DFT results

amorphous SiO2 with 4.1 Si-CH3 per nm², C atom (in C2H4O; bonded to H, O and C, and to C of the surface) of reacted MeCHO (turned into C3H7O (with CH3 from the slab, on Si)), coverage 0.69 per nm²; HSE06 ΔSCF on r2SCAN+rVV10 geometries (remark: its lab check passed, but had no case like this; one small patch, and a learned potential made the glass; other products may be lower); C 1s BE (vs. E_vac of the adsorbate-free surface, one-point calibration to experiment) 291.31 eV
the gas-phase reaction BiCl2(OtBu) → BiCl2 + OtBu; ωB97M(2)//PBE0-D3(BJ) (remark: not checked against measurements); ΔH_diss(298 K) of the bond 264.9 kJ mol⁻¹
O1 Zn1, interstitial Si atom (Siᵢ), in the most stable geometry along its diffusion pathway; HSE06 hybrid DFT (remark: a rival form or path lies close; not checked against measurements); relaxation volume ΔV_rel of the +4 charge state, Fermi energy at the valence band edge 20.0 Å³; Ω_rel for q = +4 with EF at the conduction-band minimum 30.3 Å³
vitreous Hf₂Si₂O₅N₂, reaction Si-N + HF → Si-F + H-N of one molecule with one Si-N bond, one representative bond, length 1.7 Å, reacting Si center with 2 O and 2 N neighbors, departing N with 3 Si at 122° and 123° relative to the bond; r2SCAN+rVV10 (remark: a learned potential made the glass); computed Eg(Γ) before the molecule arrives 3.14 eV; computed Eg(Γ) of the cell in the reactant complex 3.12 eV
low-density a-InGaZnO₄ (ρ = 4.75 g/cm³), In atom (with a share of the trapped electrons; neighbours O at 2.08, 2.11, 2.14 and 2.15 Å; nearest metal In at 2.96 Å; 1.88 Å from the defect) at an O vacancy (charge 0; the missing O was bonded to 3 In; nearest metals In at 1.7 Å, In at 1.9 Å, In at 2.0 Å, Zn at 3.1 Å and Zn at 3.4 Å); HSE06 on r2SCAN geometries (remark: such values missed their lab check, which had only other elements; a learned potential made the glass); C_Q (e²qQ/h) of ¹¹⁵In 128 MHz; asymmetry parameter η of the electric field gradient tensor 0.66
polar o-ZrO₂ with 12.5% of the cations replaced by Ga and 3.12% of the O sites left vacant as compensation, film orientation (111), +2% biaxial strain, Zr₂₈Ga₄O₆₂ simulation cell, one quasi-random structure; r2SCAN+rVV10 (remark: the polar phase is strongly distorted); mean net Bader charge of Ga 2.00 e; mean net Bader charge of Zr 2.68 e; mean net Bader charge of O -1.34 e
gas-phase DI channel e⁻ + IrCl₂ → 2e⁻ + IrCl⁺ + Cl; CCSD(T)//ωB97X-D3(BJ) (remark: not checked against measurements); thermodynamic threshold (T = 0 K) 12.99 eV
clean Si(001)-2×1, strained by +3.0% in its plane, with its top layer of P, reaction 2 P (top layer) → P2(g) + a dimer vacancy (desorption of a group V dimer) at the two atoms of one dimer (bare P and bare P), surface cell area 2.51 nm²; rev-vdW-DF2//r2SCAN+rVV10 (remark: not checked against measurements; for the first to leave a perfect terrace; no saddle was found); Ea 5.18 eV
beta-Si₃N₄ (space group P6₃/m, #176), vacancy–Si defect pair (V_N–Si_N), lowest-energy configuration for each charge state; HSE06 hybrid DFT (remark: not checked against measurements); ΔEf (q = 0) at a hydrostatic volume change ΔV/V0 = -1.5% 276 meV; ΔEf (q = 0) at a hydrostatic volume change ΔV/V0 = +1.5% -283 meV; change in defect formation energy at -2% biaxial strain in the (001) plane for charge state 0 450 meV; change in defect formation energy at +2% biaxial strain in the (001) plane for charge state 0 -572 meV; strain-induced shift in formation energy for the lowest-energy defect orientation, uniaxial stress along [100], -1% strain, q = 0 -96 meV; strain-induced shift in formation energy for the lowest-energy defect orientation, uniaxial stress along [100], +1% strain, q = 0 -362 meV
Al (space group Fm3̄m, #225), (111) cleavage through a layer of interstitial N, Γ_N = 3.63 nm⁻² (1 per 4 primitive 2D cells), cell charge q = 0, cleaved between atomic planes spaced by 2.30 Å; r2SCAN meta-GGA; cohesive stress at a rigid separation of 2.2 Å 1.76 GPa
Si–H bond cleavage in the silicon cluster model Si(SiH₃)₂(OH)-H by OH⁻ in aqueous solution, associative pathway, 3 additional explicit waters, etchant concentration 1 mol/L; LC-ωPBE-D3(BJ)/SMD//B3LYP-D4 (remark: this method missed its lab check); complexation free energy at 25 °C (reactant complex minus separated reactants) -9.2 kJ mol⁻¹; ΔG_TS1 relative to the sum of the isolated reactants (Si–O bond making, T = 25 °C) 46.7 kJ mol⁻¹; ΔGIM relative to the sum of the isolated reactants (adduct intermediate, T = 25 °C) 19.4 kJ mol⁻¹; ΔG‡ of TS2 measured from the separated reactants at 25 °C (Si–H scission and 2 H transfers) 45.5 kJ mol⁻¹; Gibbs free energy of the product complex relative to the separated reactants at 25 °C -76.4 kJ mol⁻¹
adsorption structure of H₂S on unterminated cubic TaN(100), distorted, non-dissociative adsorption, θ = 0.65 nm⁻²; rev-vdW-DF2 (remark: the thin slab distorts; the surface is metastable, as it has a lower form; at best metastable, as a reacted form is lower in r2SCAN+rVV10); shortest bond from adsorbate S to surface Ta 2.62 Å